Within PW91, T2-MgAl$_{2}$C$_{2}$ (at a pressure of 4 GPa) is found to have a calculated minimum direct band gap of 3.019 eV. beryllium telluride (BeTe) (space group F$\bar{4}$3m, no. 216) ((001) biaxial strain, ε = -0.8%) was studied in GW (G0W0@PBE), where its calculated minimum direct band gap equals 4.601 eV. When unstrained BeTe (zinc blende, F-43m) is measured, the smallest direct gap is 4.1 eV (300 K, optical reflection). rock-salt lithium fluoride (at a pressure of 10 GPa) was studied in PBE0, where its calculated minimum direct band gap equals 13.44 eV. In the lab, LiF (rock salt, Fm-3m) at ambient pressure shows a band gap of 13.7 eV (mostly low-temperature values). antifluorite Li2Se (space group Fm-3m) (-1% uniaxial strain along [111]) was studied in GW (G0W0@PBE), where its calculated minimum direct band gap equals 5.082 eV.